crystal  symmetry  system  theory  remark  result  lab value
ordered Ga₀.₂Al₀.₈As  Imm2  -  DFT-LDA  doubtful: it includes the strain energy of another functional's geometry  formation enthalpy -0.43 eV per atom  -
Cd3Hg2Se2Te3  R3m  -  r2SCAN meta-GGA  -  mean atomic volume 32.8 A^3/atom  -
Pt₂TaS₃TeSe₂  Cm  -  mBEEF  doubtful: it includes the strain energy of another functional's geometry  mixing energy relative to TaPt₂S₃Se₃ and TaPt₂S₃Te₃ in the Cm structure -36.18 meV atom⁻¹  -
CaSnSe2  P4/mmm  -  r2SCAN meta-GGA  -  density 4.910 g/cm3; mean NN distance 2.990 Å; Sn–neighbour distance averaged over the 6 closest atoms 2.992 Å; Ca–neighbour distance averaged over the 6 closest atoms 2.992 Å  -
ordered CdS₀.₇₅Te₀.₁₂₅Se₀.₁₂₅  Pm  in the Hg₈S₆TeSe lattice  GW (G0W0 from r2SCAN)  -  theoretical E_g (direct) 1.844 eV  -
Ti₂Si₃  Fdd2  -  PET-OMAD-S (machine-learned potential)  -  formation enthalpy -0.64 eV per atom  -
MgSnO3  P21/m  -2.4% uniaxial strain along [010], other dimensions held  DSH  -  theoretical band gap E_g 6.10 eV  MgSnO3 (phase not stated): optical gap = 3.38 eV (film, direct allowed, spray-deposited from 1:1 Mg:Sn solution, annealed at 500 C, Tauc plot)
Pt₂YSi₂  I4/mmm  -  HSE06 hybrid DFT  -  electronic DOS in a window of about ±0.2 eV centered on the Fermi energy 0.455 states/eV per atom  -
ScInAl2N4  R-3m  -  DFT (PBEsol)  -  hole effective mass (harmonic mean over directions) 0.699 m_0; modulus of rigidity (Hill average) 148.0 GPa; aggregate Young's modulus Y (VRH) 363.8 GPa; c11 443.7 GPa; c12 129.9 GPa  -
W₄Nb₂Ta₂B₃C  Cm  -  PET-OMat-S (machine-learned potential)  -  formation enthalpy -0.29 eV per atom  -
MgSr₂O₂ClBr  I4mm  -  DFT (PBEsol)  -  bulk modulus B 49 GPa  -
RhBiSe  P213  at 10 GPa  r2SCAN meta-GGA  -  mean atomic volume 19.7 A^3/atom  -